Calculated properties

Within PBEsol, rock-salt rubidium chloride (structure relaxed with r2SCAN+rVV10) (remark: on the structure from r²SCAN+rVV10, of the electrons alone, at long wavelengths) is found to have a refr. index of 1.55 and a linear birefringence of 0.000. In experiments on it, the refractive index is 1.465 (at 10000 nm).
1T-tin disulfide was studied in RPBE (remark: it relaxed far from the starting structure; of the electrons alone, at long wavelengths), where its refr. index equals 2.26 and its linear birefringence equals 0.927. When it is measured, the refractive index is 2.16 (along c) and the size of the birefringence is 0.69 (CdI2 type, single crystal, at 690 nm).
Within r²SCAN+D3, lithium gallate (LiGaO2) [Pna2_1] (remark: of the electrons alone, at long wavelengths) is found to have a refr. index of 1.76 and a linear birefringence of 0.0313. As measured, LiGaO2 (Pna21) has a refractive index of 1.7835 (single crystal, at 470 nm, middle principal value).
BaGa2Si2O8 [C2/c] was studied in PBEsol (remark: of the electrons alone, at long wavelengths), where its refr. index equals 1.70 and its linear birefringence equals 0.0169.
β-gallium(II) sulfide [P6_3/mmc] was studied in BLYP (remark: it relaxed far from the starting structure; of the electrons alone, at long wavelengths), where its refr. index equals 1.94 and its linear birefringence equals 0.739. Measurements on it find a refractive index of 2.715 (at 633 nm).
wurtzite cadmium sulfide [P6_3mc] was studied in r²SCAN+D3 (remark: of the electrons alone, at long wavelengths), where its refr. index equals 2.32 and its linear birefringence equals 0.0144. Experimentally, it has a refractive index of 2.529 (wurtzite) and a size of the birefringence of 0.023 (hexagonal, at 589 nm).
chalcopyrite zinc tin arsenide was studied in HSE06+D3 (remark: of the electrons alone, at long wavelengths), where its refr. index equals 3.41 and its linear birefringence equals 0.00928.
MnNb2O6 [Pbcn] was studied in RPBE (remark: of the electrons alone, at long wavelengths), where its refr. index equals 2.49 and its linear birefringence equals 0.155.
CsCl-type cesium iodide [Pm-3m] was studied in r²SCAN+rVV10 (remark: of the electrons alone, at long wavelengths), where its refr. index equals 1.79 and its linear birefringence equals 0.000. Measurements on it find a refractive index of 1.74 (infrared).
Within PBE0, rock-salt LiCl [Fm-3m] (remark: of the electrons alone, at long wavelengths) is found to have a refr. index of 1.68 and a linear birefringence of 0.000. In the lab, it shows a refractive index of 1.662 (NaCl type, at 589 nm, 291 K).
rock-salt barium sulfide [Fm-3m] (using r2SCAN+D4 cell and atomic positions) was studied in r2SCAN (remark: of the electrons alone, at long wavelengths), where its refr. index equals 2.10 and its linear birefringence equals 0.000. As measured, it has a refractive index of 2.155 (B1, rock salt, at 589 nm).
Within revPBE+D3, Ca2ZnSi2O7 [P-421m] (remark: of the electrons alone, at long wavelengths) is found to have a refr. index of 1.74 and a linear birefringence of 0.00924. In the lab, it shows a refractive index of 1.669 (hardystonite, at 589 nm, in the basal plane).